1. Mg2CdZnTe4 [Pm]: PBEsol lattice constant a 7.790 Å, lattice parameter b 4.494 Å, c 7.795 Å